DFT results

Formula; Symmetry; Case; Functional; Remark; Result
MnIrCoGe; F-43m; -; PBEsol; -; "density of states within about 0.2 eV of the Fermi level 0.270 states/eV per atom; mean Fermi velocity 5.649 10⁵ m/s; spin polarisation near the Fermi level 97.14 %; shear modulus (Hill average) 74.14 GPa; Young's modulus (Hill average) 201.3 GPa; elastic constant C11 290.4 GPa"
ZrZnPbAl; Pmmm; -1.6% (001) biaxial strain; PBEsol; -; "density of states within about 0.2 eV of the Fermi level 0.425 states/eV per atom; energy relative to the unstrained cell 3.846 meV/atom; mean in-plane stress, positive in tension -1.992 GPa"
Ag2Cu3Al5; Cm; -; r2SCAN; -; density of states within about 0.2 eV of the Fermi level 0.219 states/eV per atom
sulfur; Pm-3m; at 1.5 gigapascals; LDA; -; density of states within about 0.2 eV of the Fermi level 0.460 states/eV per atom
La4Ru4AlGa; C2; -2.4% biaxial strain in the (100) plane; HSE06; -; "density of states within about 0.2 eV of the Fermi level 0.367 states/eV per atom; energy relative to the unstrained cell 7.754 meV/atom; mean in-plane stress, positive in tension -2.138 GPa"
TiHfCN; R3m; -; LDA; -; "density of states within about 0.2 eV of the Fermi level 0.291 states/eV per atom; mean Fermi velocity 6.770 10⁵ m/s"
Mn4AuAl5; P4/mmm; -; TASK; -; "density of states within about 0.2 eV of the Fermi level 0.438 states/eV per atom; spin polarisation near the Fermi level -32.62 %; largest spin moment on one atom 3.287 μB"
TiWS3Se; R3m; -; SCAN+rVV10; -; density of states within about 0.2 eV of the Fermi level 0.342 states/eV per atom
Ti4CoCu3; Pmm2; -; r2SCAN; -; density of states within about 0.2 eV of the Fermi level 0.742 states/eV per atom
Ru3Ni; P4/mmm; -; MS-B86bl; -; "density of states within about 0.2 eV of the Fermi level 1.297 states/eV per atom; mean Fermi velocity 3.951 10⁵ m/s"
MnCr2SiSe6; R3; -; PBEsol; -; "density of states within about 0.2 eV of the Fermi level 0.408 states/eV per atom; spin polarisation near the Fermi level 49.49 %; largest spin moment on one atom 3.486 μB"
Ta2Zn; Fmmm; -; OFR2; -; "density of states within about 0.2 eV of the Fermi level 0.758 states/eV per atom; mean Fermi velocity 4.428 10⁵ m/s"
InAl3BSb5; R3m; -; PBEsol; -; density of states within about 0.2 eV of the Fermi level 0.050 states/eV per atom
Ge3S2Te4; P3m1; -; LDA; -; density of states within about 0.2 eV of the Fermi level 0.698 states/eV per atom
Ta3Ni5; Cmmm; -; LDA; -; density of states within about 0.2 eV of the Fermi level 0.616 states/eV per atom
ordered Sr0.5Ca0.5Sn2; P2/m; -; r2SCAN; doubtful; density of states within about 0.2 eV of the Fermi level 0.104 states/eV per atom
CrW3C2N2; P3m1; -; TASK; -; density of states within about 0.2 eV of the Fermi level 0.319 states/eV per atom
MgHg2SSe2; P3m1; -; rSCAN; -; density of states within about 0.2 eV of the Fermi level 0.340 states/eV per atom
ordered Zr1.5Ti0.5TaGe2; Amm2; -; TM; -; density of states within about 0.2 eV of the Fermi level 0.444 states/eV per atom
Nb6CuAsP; P-6; -; r²SCAN+SOC; -; density of states within about 0.2 eV of the Fermi level 0.842 states/eV per atom
Fe5Ga2Si; I4/mmm; -0.75% (001) biaxial strain; r2SCAN; -; "density of states within about 0.2 eV of the Fermi level 0.995 states/eV per atom; spin polarisation near the Fermi level -47.02 %; largest spin moment on one atom 2.558 μB"
Pt4NiCu3; P4/mmm; under uniaxial strain of +3% in the [100] direction; PBEsol; -; "density of states within about 0.2 eV of the Fermi level 0.963 states/eV per atom; spin polarisation near the Fermi level -25.75 %; largest spin moment on one atom 0.799 μB; energy relative to the unstrained cell 5.736 meV/atom; uniaxial stress, positive in tension 4.799 GPa"
TaNi6Cd; P4/mmm; -2% biaxial strain in the (001) plane; r2SCAN; -; "density of states within about 0.2 eV of the Fermi level 0.775 states/eV per atom; energy relative to the unstrained cell 8.164 meV/atom; mean in-plane stress, positive in tension -5.281 GPa"
ScPdCu3Ni; R3m; -; HSE06; -; density of states within about 0.2 eV of the Fermi level 0.281 states/eV per atom